Task: estimate the r2SCAN result for S substituting for Ni at the Σ3 (111)[1-10] symmetric tilt grain boundary in CsCl-type NiAl (7.04 solute atoms per nm²) (remark: the solute changed the boundary's structure; the solute may have parted the grains).
Answer: shortest S-Ni distance 2.31 Å, shortest S-Al distance 2.36 Å, Bader charge of the S solute -1.51 e and expansion normal to the boundary, relative to the clean one 1.55 Å